Computed values

formula, space group, case, functional, result
PtNiGeSi, Pm, at 5 GPa, WC, density of states within about 0.2 eV of the Fermi level 0.338 states/eV per atom
Ta3W, Cmmm, -, DFT-r2SCAN, volume 18 Å³/atom